Calculations on a (11-20)-oriented surface of wurtzite LiCl (9.8 Å thin film) with HSE06+D3(BJ) yield a theoretical Eg of 7.15 eV. Measurements on bulk LiCl (phase not stated) find a band gap of 9.4 eV (minimum gap).
Calculations on a (11-20)-oriented surface of InBP2 (#160) (7.2 Å thin film) with GGA-PBEsol yield a theoretical Eg of 0.54 eV.